{"formula": "orthorhombic Fe3RuCoNi2", "sg": "Amm2, orthorhombic", "xc": "r²SCAN", "magnetic moment per atom [Bohr magnetons per atom]": 1.9}
{"formula": "cubic Sc2IrCo", "sg": "Fm-3m, cubic", "xc": "HISS", "magnetic moment per atom [Bohr magnetons per atom]": 0.0}
{"formula": "Ta3Nb4Rh", "case": "(110) film, about 9 Å thick, with V for the outermost Nb", "xc": "r²SCAN", "magnetic moment per atom [Bohr magnetons per atom]": 0.6}
{"formula": "ScTiGe4", "case": "(010) surface slab, roughly 9 angstroms thick, using the ordered phase's crystallographic axes, outermost scandium atoms replaced by yttrium", "xc": "HSE06", "magnetic moment per atom [Bohr magnetons per atom]": 0.1}
{"formula": "Ir8Rh", "case": "(100) film, about 8 Å thick ({110} on the underlying cubic axes), with Co for the outermost Ir", "xc": "vdW-DF-cx", "magnetic moment per atom [Bohr magnetons per atom]": 0.8}
{"formula": "tetragonal Zr2TiGa2", "sg": "P4/mbm, tetragonal", "case": "(101) face, 11.6 Å slab", "xc": "r²SCAN", "magnetic moment per atom [Bohr magnetons per atom]": 0.4}
{"formula": "hexagonal Ni3In", "sg": "P63/mmc, hexagonal", "xc": "BEEF-vdW", "magnetic moment per atom [Bohr magnetons per atom]": 0.1}
{"formula": "monoclinic Zr2VTe4", "sg": "C2/m, monoclinic", "case": "(110) face, 11.2 Å slab", "xc": "BEEF-vdW", "magnetic moment per atom [Bohr magnetons per atom]": 0.4}
{"formula": "cubic RuFeIrSi", "sg": "F-43m, cubic", "case": "(110) face, 8.3 Å slab", "xc": "r2SCAN+rVV10", "magnetic moment per atom [Bohr magnetons per atom]": 1.1}
{"formula": "orthorhombic TaTi5WCo5", "sg": "Imm2, orthorhombic", "xc": "PBEsol", "magnetic moment per atom [Bohr magnetons per atom]": 0.2}
{"formula": "Mo2C", "case": "(11-20) surface slab, t ≈ 10 Å, outermost Mo atoms replaced with Ti", "xc": "r²SCAN", "magnetic moment per atom [Bohr magnetons per atom]": 0.1}
{"formula": "monoclinic K2OsBr6", "sg": "C2/m, monoclinic", "xc": "optPBE-vdW", "magnetic moment per atom [Bohr magnetons per atom]": 0.2}